Computed values

According to MS2, GaInTe5 [I-4, #82] (remark: doubtful: it includes the strain energy of another functional's geometry) has an enthalpy of mixing ΔH_mix from the I4/m end members Ga2Te5 and In2Te5 of 4.921 meV/atom.